First-principles data

Calculations on a neutral Mo-on-Ir antisite (site 2 of 2) in hexagonal VMoIr6 in P-6m2 (24-atom supercell, referenced to the pure elements) with PBEsol yield a defect formation energy of 0.5 eV.

Calculations on a neutral vacant Mg site (14-fold site) in tetragonal Mg3ZrPd4 in P4/mmm (32-atom supercell, referenced to the pure elements) with r²SCAN yield a defect formation energy of 2.2 eV.

Calculations on a neutral Li interstitial in Y2Sc4AlN7 in R-3m (42-atom cell, from the pure elements) with PET-OMAD-S (machine-learned potential) yield a defect formation energy of 1.9 eV.

Calculations on a neutral N vacancy (next to 3 Ga and 1 In) in In2Ga4N5As in P3 (36-atom cell, from the pure elements) with r²SCAN yield a defect formation energy of 3.3 eV.

With PET-OMat-S (machine-learned potential), we obtain for a neutral He interstitial defect in trigonal LiRuF6 in P312 (24-atom supercell, referenced to the pure elements) a defect formation energy of 0.5 eV.

Calculations on a neutral C interstitial defect in tetragonal Y2PdAg in P4/mmm (32-atom supercell, referenced to the pure elements) with PBEsol yield a defect formation energy of 0.2 eV.

Calculations on a neutral N interstitial defect in monoclinic Co3Cu2 in Cm (Cu-rich limit, 30-atom supercell) with HSE06 (remark: doubtful: it includes the strain energy of another functional's geometry) yield a defect formation energy of 0.9 eV.

With HSE06, we obtain for a neutral C-on-S antisite in hexagonal Nb4SnC2S in P-6m2 (32-atom supercell, referenced to the pure elements) (remark: doubtful: it includes the strain energy of another functional's geometry) a defect formation energy of 2.1 eV.

Calculations on a neutral vacant Cd site in tetragonal RaCd2P2 in I4/mmm (25-atom supercell, referenced to the pure elements) with MS-PBEl yield a defect formation energy of 1.5 eV.

Calculations on a neutral vacant S site in tetragonal Hg4SSe2Te in I-42m (32-atom supercell, referenced to the pure elements) with vdW-DF3-opt2 yield a defect formation energy of 1.7 eV.

With HSE06+D3(BJ), we obtain for a neutral vacant Zr site in monoclinic zirconium(IV) iodide in C2/c (Zr-rich limit, 40-atom supercell) (remark: doubtful: it includes the strain energy of another functional's geometry) a defect formation energy of 6.3 eV.

Calculations on a neutral Zn-on-V antisite in VRu2Zn in Fm-3m (32-atom cell, from the pure elements) with r²SCAN yield a defect formation energy of 1.5 eV.